DFT results

Task: estimate the r2SCAN+rVV10 result for NaAgRe2O8 (I-4).
Answer: E_form -1.71 eV/atom

Task: estimate the GGA-PBE result for LiBeGe (P-6m2).
Answer: E_form -0.08 eV/atom